{"formula": "orthorhombic Y2Ni2Al", "sg": "Immm", "xc": "r²SCAN", "fraction of the positive contribution to thermal expansion canceled by modes with negative Grüneisen parameters at 300 K (r2SCAN) [%]": 0.00, "r2SCAN full-QHA average linear CTE at 300 K [10⁻⁶/K]": 13.4}